Calculations on Co1 Ni3 Sn2 V2 (No. 224) with WC (remark: doubtful: it includes the strain energy of another functional's geometry) yield an energy of mixing from VCo2Sn and VNi2Sn in the Fm-3m structure of 16.43 meV/atom.